DFT-HSE06 gives a two-dimensional crystal of CrPtSe4 a calculated energy gap of 0.00 eV.